DFT results

Calculations on VO (vanadium monoxide) (space group Fm-3m) with DFT-r2SCAN yield a maximum on-site magnetic moment of 2.12 Bohr magnetons, a magnetization of 0.00 T and an energy advantage of parallel spin alignment over the best alternative arrangement of -405.1 meV per magnetic atom.
Calculations on La6Nb5O24Si (space group P-1) with DFT-r2SCAN (remark: the magnetic order is undecided) yield a maximum on-site magnetic moment of 0.39 Bohr magnetons, a magnetization of 0.02 T and an energy advantage of parallel spin alignment over the best alternative arrangement of 0.0 meV per magnetic atom.
With DFT-r2SCAN, we obtain for Gd2S3 (space group Pnma) a maximum on-site magnetic moment of 6.98 Bohr magnetons, a magnetization of 0.00 T and an energy advantage of parallel spin alignment over the best alternative arrangement of -4 meV per magnetic atom.
Calculations on Ge4Mn5O18 (space group P-421m) with DFT-r2SCAN (remark: the magnetic order is undecided) yield a maximum on-site magnetic moment of 2.44 Bohr magnetons, a magnetization of 0.00 T and an energy advantage of parallel spin alignment over the best alternative arrangement of -50 meV per magnetic atom.
Calculations on AlVO3 (space group R-3) with DFT-r2SCAN (remark: the magnetic order is undecided) yield a maximum on-site magnetic moment of 1.46 Bohr magnetons and a magnetization of 0.00 T.
Calculations on Ni7Pd (space group Fm-3m) with DFT-r2SCAN yield a maximum on-site magnetic moment of 0.88 Bohr magnetons, a magnetization of 0.73 T, a spin polarization ratio at the Fermi energy (absolute value) of 77 % and an energy advantage of parallel spin alignment over the best alternative arrangement of 66 meV per magnetic atom.
Calculations on BaBeCa7Mn15P16 (space group P3m1) with DFT-r2SCAN yield a maximum on-site magnetic moment of 3.95 Bohr magnetons and an energy advantage of parallel spin alignment over the best alternative arrangement of -386 meV per magnetic atom.
Calculations on CuMn2Te6 (space group Pbca) with DFT-r2SCAN yield a maximum on-site magnetic moment of 4.30 Bohr magnetons, a magnetization of 0.00 T, a spin polarization ratio at the Fermi energy (absolute value) of 0.00 % and an energy advantage of parallel spin alignment over the best alternative arrangement of -29 meV per magnetic atom.
Calculations on Co4NaSi2 (space group P4/nmm) with DFT-r2SCAN (remark: the magnetic order is undecided) yield a maximum on-site magnetic moment of 1.88 Bohr magnetons, a magnetization of 0.00 T, a spin polarization ratio at the Fermi energy (absolute value) of 0.00 % and an energy advantage of parallel spin alignment over the best alternative arrangement of -2 meV per magnetic atom.
Calculations on Co4N5V (space group I-4) with DFT-r2SCAN yield a maximum on-site magnetic moment of 1.69 Bohr magnetons, a magnetization of 0.00 T, a spin polarization ratio at the Fermi energy (absolute value) of 0.00 % and an energy advantage of parallel spin alignment over the best alternative arrangement of -55 meV per magnetic atom.
With r²SCAN+U, we obtain for Cs8Fe8Ge15O48Sn (space group P1) a maximum on-site magnetic moment of 3.82 Bohr magnetons, a magnetization of 0.00 T and an energy advantage of parallel spin alignment over the best alternative arrangement of -5 meV per magnetic atom.
Calculations on NaO2 (sodium superoxide) (space group Cmcm) with DFT-r2SCAN yield a maximum on-site magnetic moment of 0.34 Bohr magnetons, a magnetization of 0.00 T and an energy advantage of parallel spin alignment over the best alternative arrangement of -5 meV per magnetic atom.